Calculated properties

When the reaction As-As + H2O → As-OH + H-As of one molecule with one As-As bond in As2Se3 in the amorphous state (at one 2.55 Å bond picked as typical, with the attacked As bonded to 2 Se and 1 As, and the leaving As to 2 Se and 1 As at angles of 101° and 103° to the bond, in the product) is calculated with r²SCAN+rVV10 (remark: a learned potential made the glass; the attacked bond doesn't fully break), the distance from the attacked As to the leaving As is 2.67 Å, the distance from the attacked As to the molecule's O is 1.82 Å, the distance from the molecule's O to the transferred H is 3.18 Å and the distance from the leaving As to the transferred H is 1.53 Å.